Simulation summary

| Crystal | Space group | Theory | Result |
|---|---|---|---|
| ZrTaB4 | P6/mmm | DFT-r2SCAN | Fermi-level density of states g(EF) in the presence of SOC 0.21 per eV per atom; E_coh with spin-orbit coupling 7.20 eV per atom |
| tetragonal SrPt₄Au₈ | I4/mmm | DFT-r2SCAN | Fermi-level density of states g(EF) in the presence of SOC 0.49 per eV per atom |